## Mo$_2$N (dimolybdenum nitride) in I4$_1$/amd, suspended (100)-oriented film, 0.85 nm in thickness,, 4 atomic layers, 300 K, current along [001]
PBEsol + non-self-consistent spin-orbit coupling on rescaled r²SCAN geometries results
remark: not checked against measurements
ballistic conductance per width: 4.37 G₀/nm
ballistic conductance per cross-sectional area: 0.401 ×10¹⁵ S/m²
ratio to the bulk's ballistic conductance per area: 0.456
ratio to the bulk's conductivity (at the same constant relaxation time): 0.252

## Mo in Im-3m, free-standing 1.18 nm thick (111) film, 13 atomic layers, with 5.8 F atoms/nm² adsorbed in an ordered layer on the top face, 300 K, current along [10-1]
RPBE on rescaled r²SCAN geometries results
remark: not checked against measurements
ballistic conductance per width: 6.35 G₀/nm
ballistic conductance per cross-sectional area: 0.413 ×10¹⁵ S/m²
ratio to the bulk's ballistic conductance per area: 0.354
ratio to the bulk's conductivity (at the same constant relaxation time): 0.105
ratio to the clean film's ballistic conductance (along the same crystal direction): 0.818

## AuAl$_2$ (purple gold) in Fm$\bar{3}$m, suspended (100)-oriented film, 2.9 nm in thickness,, 19 atomic layers, both faces Al-terminated, 300 K, current along [001]
RPBE on rescaled r²SCAN geometries results
remark: not checked against measurements
ballistic conductance per width: 28.5 G₀/nm
ballistic conductance per cross-sectional area: 0.750 ×10¹⁵ S/m²
ratio to the bulk's ballistic conductance per area: 1.03
ratio to the bulk's conductivity (at the same constant relaxation time): 0.869

## W2N in I41/amd, free-standing 0.38 nm thick (101) film, 6 atomic layers, both faces W-terminated and cut 0.94 Å above the next N/W layer, 300 K, current along [1-1-1]
RPBE on rescaled r²SCAN geometries results
remark: not checked against measurements
ballistic conductance per width (Fermi level shifted by -0.2 eV): 4.90 G₀/nm
ballistic conductance per width (Fermi level shifted by -0.1 eV): 5.00 G₀/nm
ballistic conductance per width (Fermi level shifted by +0.1 eV): 4.88 G₀/nm
ballistic conductance per width (Fermi level shifted by +0.2 eV): 4.81 G₀/nm

## TiSi$_2$ (titanium disilicide) in Cmcm, suspended (001)-oriented film, 1.07 nm in thickness,, 6 atomic layers, 300 K, current along [1-10]
r2SCAN results
remark: not checked against measurements
ballistic conductance per width: 4.12 G₀/nm
ballistic conductance per cross-sectional area: 0.299 ×10¹⁵ S/m²
ratio to the bulk's ballistic conductance per area: 1.26
ratio to the bulk's conductivity (at the same constant relaxation time): 1.50

## ZrN (zirconium mononitride) in Fm$\bar{3}$m, suspended (111)-oriented film, 3.04 nm in thickness,, 23 atomic layers, both faces Zr-terminated, 300 K, current along [10-1]
PBEsol on rescaled r²SCAN geometries results
remark: not checked against measurements; functionals differ widely on its moments; another spin state competes
ballistic conductance per width: 27.1 G₀/nm
ballistic conductance per cross-sectional area: 0.695 ×10¹⁵ S/m²
ratio to the bulk's ballistic conductance per area: 0.607
ratio to the bulk's conductivity (at the same constant relaxation time): 0.338
share of the ballistic conductance in the better-conducting spin channel: 50 %

## TaAs (tantalum monoarsenide) in I4$_1$md, suspended (001)-oriented film, 0.59 nm in thickness,, 4 atomic layers, unlike faces with the top one Ta-terminated, with 8.4 N atoms/nm² adsorbed in an ordered layer on the top face, 300 K, current along the more conductive in-plane <100> axis
PBEsol + non-self-consistent spin-orbit coupling on rescaled r²SCAN geometries results
remark: not checked against measurements
ballistic conductance per width (Fermi level shifted by -0.2 eV): 5.88 G₀/nm
ballistic conductance per width (Fermi level shifted by -0.1 eV): 6.22 G₀/nm
ballistic conductance per width (Fermi level shifted by +0.1 eV): 4.90 G₀/nm
ballistic conductance per width (Fermi level shifted by +0.2 eV): 4.04 G₀/nm

## IrSi (iridium monosilicide) in Pnma, suspended (001)-oriented film, 1.26 nm in thickness,, 16 atomic layers, both faces Si-terminated and cut 0.89 Å above the next Ir layer, 300 K, current along [010]
r2SCAN results
remark: not checked against measurements
ballistic conductance per width: 10.8 G₀/nm
ballistic conductance per cross-sectional area: 0.667 ×10¹⁵ S/m²
ratio to the bulk's ballistic conductance per area: 0.980
ratio to the bulk's conductivity (at the same constant relaxation time): 0.803

## RuAl (ruthenium monoaluminide) in Pm$\bar{3}$m, suspended (111)-oriented film, 1.12 nm in thickness,, 13 atomic layers, both faces Al-terminated, with 6.5 O atoms/nm² adsorbed in an ordered layer on the top face, 300 K, current along [1-21]
PBEsol on rescaled r²SCAN geometries results
remark: not checked against measurements
ballistic conductance per width: 7.98 G₀/nm
ballistic conductance per cross-sectional area: 0.554 ×10¹⁵ S/m²
ratio to the bulk's ballistic conductance per area: 0.403
ratio to the bulk's conductivity (at the same constant relaxation time): 0.147
ratio to the clean film's ballistic conductance (along the same crystal direction): 0.782

## MoSi$_2$ (moly disilicide) in I4/mmm, suspended (101)-oriented film, 1.19 nm in thickness,, 12 atomic layers, both faces Si-terminated and cut 0.99 Å above the next Mo layer, with 7.4 Cl atoms/nm² adsorbed in an ordered layer on the top face, 300 K, current along [010]
PBEsol on rescaled r²SCAN geometries results
remark: not checked against measurements; the adsorbed atoms are so close that they probably repel and overlap
ballistic conductance per width: 4.45 G₀/nm
ballistic conductance per cross-sectional area: 0.292 ×10¹⁵ S/m²
ratio to the bulk's ballistic conductance per area: 2.48
ratio to the bulk's conductivity (at the same constant relaxation time): 1.76
ratio to the clean film's ballistic conductance (along the same crystal direction): 0.588

## HfAl$_3$ in I4/mmm, suspended (001)-oriented film, 1.99 nm in thickness,, D022 structure, 9 atomic layers, both faces Al-terminated, 300 K, current along [110]
PBEsol on rescaled r²SCAN geometries results
remark: not checked against measurements
ballistic conductance per width (Fermi level shifted by -0.2 eV): 9.52 G₀/nm
ballistic conductance per width (Fermi level shifted by -0.1 eV): 9.45 G₀/nm
ballistic conductance per width (Fermi level shifted by +0.1 eV): 9.52 G₀/nm
ballistic conductance per width (Fermi level shifted by +0.2 eV): 9.70 G₀/nm

## IrAl$_3$ in P6$_3$/mmc, suspended (0001)-oriented film, 1.16 nm in thickness,, 9 atomic layers, both faces Al-terminated and cut 1.32 Å above the next Al/Ir layer, 300 K, current along [1-100]
RPBE on rescaled r²SCAN geometries results
remark: not checked against measurements
ballistic conductance per width: 5.99 G₀/nm
ballistic conductance per cross-sectional area: 0.395 ×10¹⁵ S/m²
ratio to the bulk's ballistic conductance per area: 1.55
ratio to the bulk's conductivity (at the same constant relaxation time): 1.75
share of the ballistic conductance in the majority spin channel: 68 %

## AlSc in Pm$\bar{3}$m, suspended (110)-oriented film, 3.1 nm in thickness,, 13 atomic layers, 300 K, current along [001]
r2SCAN results
remark: not checked against measurements
ballistic conductance per width: 15.6 G₀/nm
ballistic conductance per cross-sectional area: 0.391 ×10¹⁵ S/m²
ratio to the bulk's ballistic conductance per area: 1.03
ratio to the bulk's conductivity (at the same constant relaxation time): 0.931

## Ta$_2$Si (ditantalum silicide) in I4/mcm, suspended (101)-oriented film, 0.78 nm in thickness,, 12 atomic layers, both faces Ta-terminated and cut 0.34 Å above the next Si layer, 300 K, current along [1-1-1]
r2SCAN results
remark: not checked against measurements
ballistic conductance per width: 3.94 G₀/nm
ballistic conductance per cross-sectional area: 0.391 ×10¹⁵ S/m²
ratio to the bulk's ballistic conductance per area: 0.854
ratio to the bulk's conductivity (at the same constant relaxation time): 0.445

## Pt2Al3 in P-3m1, free-standing 1.17 nm thick (10-10) film, 10 atomic layers, both faces Al-terminated, 300 K, current along [1-210]
PBEsol + non-self-consistent spin-orbit coupling on rescaled r²SCAN geometries results
remark: not checked against measurements
ballistic conductance per width: 5.11 G₀/nm
ballistic conductance per cross-sectional area: 0.340 ×10¹⁵ S/m²
ratio to the bulk's ballistic conductance per area: 0.711
ratio to the bulk's conductivity (at the same constant relaxation time): 0.632

## Ti (titanium) in P6$_3$/mmc, suspended (0001)-oriented film, 0.7 nm in thickness,, 3 atomic layers, 300 K, current along [1-100]
r2SCAN results
remark: not checked against measurements; magnetic here, unlike the bulk, perhaps spuriously; functionals differ widely on its moments
ballistic conductance per width: 7.02 G₀/nm
ballistic conductance per cross-sectional area: 0.782 ×10¹⁵ S/m²
ratio to the bulk's ballistic conductance per area: 1.31
ratio to the bulk's conductivity (at the same constant relaxation time): 1.09
share of the ballistic conductance in the majority spin channel: 70 %

## TaP (tantalum monophosphide) in I4$_1$md, suspended (001)-oriented film, 0.57 nm in thickness,, 4 atomic layers, unlike faces with the top one Ta-terminated, with 9 H atoms/nm² adsorbed in an ordered layer on the top face, 300 K, current along the less conductive in-plane <100> axis
PBEsol on rescaled r²SCAN geometries results
remark: not checked against measurements; the relaxation wasn't fully converged; functionals differ widely on its moments
ballistic conductance per width: 3.23 G₀/nm
ballistic conductance per cross-sectional area: 0.442 ×10¹⁵ S/m²
ratio to the bulk's ballistic conductance per area: 8.68
ratio to the bulk's conductivity (at the same constant relaxation time): 4.04
ratio to the clean film's ballistic conductance (along the same crystal direction): 0.662

## Os (osmium) in P6$_3$/mmc, suspended (0001)-oriented film, 1.08 nm in thickness,, 5 atomic layers, with 7.7 Cl atoms/nm² adsorbed in an ordered layer on the top face, 300 K, current along [1-100]
r2SCAN results
remark: not checked against measurements; the adsorbed atoms are so close that they probably repel and overlap
ballistic conductance per width: 16.9 G₀/nm
ballistic conductance per cross-sectional area: 1.21 ×10¹⁵ S/m²
ratio to the bulk's ballistic conductance per area: 1.08
ratio to the bulk's conductivity (at the same constant relaxation time): 0.763
ratio to the clean film's ballistic conductance (along the same crystal direction): 0.780

## Ni (nickel) in Fm$\bar{3}$m, suspended (111)-oriented film, 1.2 nm in thickness,, 6 atomic layers, 300 K, current along [1-21]
r²SCAN on rescaled PBEsol geometries results
remark: not checked against measurements
ballistic conductance per width (Fermi level shifted by -0.2 eV): 21.3 G₀/nm
ballistic conductance per width (Fermi level shifted by -0.1 eV): 21.6 G₀/nm
ballistic conductance per width (Fermi level shifted by +0.1 eV): 22.5 G₀/nm
ballistic conductance per width (Fermi level shifted by +0.2 eV): 23.6 G₀/nm

## AlOs in Pm$\bar{3}$m, suspended (111)-oriented film, 1.12 nm in thickness,, 13 atomic layers, both faces Al-terminated, 300 K, current along [10-1]
r2SCAN results
remark: not checked against measurements
ballistic conductance per width (Fermi level shifted by -0.2 eV): 11.8 G₀/nm
ballistic conductance per width (Fermi level shifted by -0.1 eV): 12.2 G₀/nm
ballistic conductance per width (Fermi level shifted by +0.1 eV): 10.3 G₀/nm
ballistic conductance per width (Fermi level shifted by +0.2 eV): 10.1 G₀/nm

## Co (cobalt metal) in Fm$\bar{3}$m, suspended (110)-oriented film, 1.84 nm in thickness,, 15 atomic layers, 300 K, current along [001]
r²SCAN on rescaled PBEsol geometries results
remark: not checked against measurements; a lower magnetic state may have been missed
ballistic conductance per width (Fermi level shifted by -0.2 eV): 24.7 G₀/nm
ballistic conductance per width (Fermi level shifted by -0.1 eV): 25.6 G₀/nm
ballistic conductance per width (Fermi level shifted by +0.1 eV): 28.5 G₀/nm
ballistic conductance per width (Fermi level shifted by +0.2 eV): 29.6 G₀/nm

## PdSi (palladium monosilicide) in Pnma, suspended (010)-oriented film, 0.52 nm in thickness,, 3 atomic layers, 300 K, current along [100]
RPBE on rescaled r²SCAN geometries results
remark: not checked against measurements
ballistic conductance per width (Fermi level shifted by -0.2 eV): 1.97 G₀/nm
ballistic conductance per width (Fermi level shifted by -0.1 eV): 2.23 G₀/nm
ballistic conductance per width (Fermi level shifted by +0.1 eV): 3.04 G₀/nm
ballistic conductance per width (Fermi level shifted by +0.2 eV): 3.53 G₀/nm

## NbAs in I41md, free-standing 0.69 nm thick (100) film, 4 atomic layers, with 2.4 F atoms/nm² adsorbed in an ordered layer on the top face, 300 K, current along [001]
PBEsol + non-self-consistent spin-orbit coupling on rescaled r²SCAN geometries results
remark: not checked against measurements; a slightly lower magnetic state may exist
ballistic conductance per width (Fermi level shifted by -0.2 eV): 0.987 G₀/nm
ballistic conductance per width (Fermi level shifted by -0.1 eV): 1.47 G₀/nm
ballistic conductance per width (Fermi level shifted by +0.1 eV): 1.93 G₀/nm
ballistic conductance per width (Fermi level shifted by +0.2 eV): 1.69 G₀/nm

## TaSi2 in P6222, free-standing 0.66 nm thick (0001) film, 3 atomic layers, 300 K, current along [10-10]
PBEsol + non-self-consistent spin-orbit coupling on rescaled r²SCAN geometries results
remark: not checked against measurements
ballistic conductance per width: 5.72 G₀/nm
ballistic conductance per cross-sectional area: 0.678 ×10¹⁵ S/m²
ratio to the bulk's ballistic conductance per area: 1.89
ratio to the bulk's conductivity (at the same constant relaxation time): 1.53